{"formula": "Cu2Co2N", "sg": "P4/mmm, tetragonal", "xc": "PET-OMat-S (machine-learned potential)", "remark": "without LO-TO splitting", "highest zone-center phonon [cm-1]": 652}
{"formula": "hexagonal graphite (C)", "xc": "LDA", "remark": "without LO-TO splitting", "highest zone-center phonon [cm-1]": 1610, "experiment": "highest zone-centre phonon = 1588 cm⁻¹ (hexagonal graphite, 298 K, E1u mode, infrared-active, infrared reflectance)"}